When subsurface interstitial N under the ferromagnetic Co(0001) surface (2.1 N atoms/nm², lowest-energy site within 2.15 Å below the surface) is calculated with rev-vdW-DF2, the vertical position of N above the clean surface's outermost atoms is -0.77 Å, the shortest N–Co distance is 1.81 Å, the Bader charge on N is -1.07 e and the change in the slab's magnetic moment is -2.0 μB.
We ran rev-vdW-DF2 on a single nitrogen atom substituted into the ruthenium lattice 4.6 Å beneath the (10-10) face (optimized geometry has N off its nominal site) and found that its vertical position of N above the clean surface's outermost atoms is -4.58 Å, its off-centre displacement of the nitrogen atom is 1.03 Å, its shortest N–Ru distance is 1.94 Å, its Bader charge on N is -0.81 e and its maximum displacement of the host atoms is 0.06 Å.
We ran rev-vdW-DF2 on one nitrogen atom replacing silicon in the outermost plane of the silicon-terminated (111) face of TiSi2 in the C54 structure (nitrogen atom shifts off its nominal site on relaxing, crystal axes a < b < c) (remark: the clean surface is partly reconstructed) and found that its vertical position of N above the clean surface's outermost atoms is -0.83 Å, its off-centre displacement of the nitrogen atom is 1.06 Å, its shortest N–Si distance is 1.81 Å, its shortest N–Ti distance is 1.96 Å, its Bader charge on N is -1.74 e and its maximum displacement of the host atoms is 0.33 Å.